Q: What does r²SCAN give for an O atom (bonded to 2 In and 2 Zn at 1.95 to 2.20 Å) in In-Zn-O in the amorphous phase (In:Zn at. ratio 1:3) (defect-free quenched configuration #1) (remark: such values missed their lab check; a learned potential made the glass)?
A: The quadrupole coupling C_Q of ¹⁷O is 2.86 MHz and the field-gradient asymmetry η is 0.69.

Task: estimate the PBE0-D3(BJ)//ωB97X-D3(BJ) result for the gas-phase dissociative ionization e⁻ + WO(NMe2)2 → W(NMe2)2 + O⁺ + 2 e⁻ (remark: not checked against measurements; a ground state's spin is unsure).
Answer: thermochemical threshold energy at 0 K 21.65 eV